Computed values

Formula  Symmetry  Functional  Result
AlFeY<sub>2</sub>O<sub>6</sub>  #225  DFT-PBEsol  magnetic moment per atom 0.1 μB per atom
ordered AgScTe<sub>0.5</sub>Se<sub>1.5</sub>  #42  DFT-PBEsol  average electron effective mass 0.99 m_e